With r2SCAN meta-GGA, we obtain for RbNi2Al9 in P6/mmm a formation energy per atom of -0.3 eV per atom.
With HSE06 hybrid DFT, we obtain for Cl<sub>2</sub>Nd<sub>2</sub>O<sub>7</sub>Ta<sub>2</sub> in C2/m, monoclinic a formation energy per atom of -3.1 eV per atom.
With r2SCAN meta-GGA, we obtain for Pt<sub>7</sub>Sc in Fm-3m, cubic a formation energy per atom of -0.6 eV per atom.
Calculations on CoNi<sub>5</sub>Y<sub>2</sub> in R3m, rhombohedral with r2SCAN meta-GGA yield a formation energy per atom of -0.3 eV per atom.
With r2SCAN meta-GGA, we obtain for Fe<sub>5</sub>Ni in Cmmm, orthorhombic a formation energy per atom of 0.0 eV per atom.
With r2SCAN meta-GGA, we obtain for Fe<sub>2</sub>MnSn<sub>3</sub> in Cmmm, orthorhombic a formation energy per atom of 0.0 eV per atom.
With r2SCAN meta-GGA, we obtain for BaGe<sub>3</sub> in P6<sub>3</sub>/mmc, hexagonal a formation energy per atom of -0.4 eV per atom.
With r²SCAN+rVV10, we obtain for Al<sub>2</sub>Bi<sub>6</sub>Ca<sub>5</sub> in Pbam, orthorhombic a formation energy per atom of -0.8 eV per atom.
With r2SCAN meta-GGA, we obtain for Fe3C-type Pt<sub>3</sub>Si a formation energy per atom of -0.5 eV per atom. Measurements on Pt3Si (phase not stated) find a formation enthalpy of -211 kJ/mol (298 K).
With HSE06 hybrid DFT, we obtain for AgAsIn<sub>2</sub>Te<sub>2</sub> in I-4m2, tetragonal a formation energy per atom of -0.4 eV per atom.
With HSE06+D3, we obtain for MoSeTe in P-3m1, trigonal a formation energy per atom of -0.5 eV per atom.
Calculations on Ge<sub>5</sub>Se<sub>6</sub> in C2/m, monoclinic with r²SCAN+rVV10 yield a formation energy per atom of -0.2 eV per atom.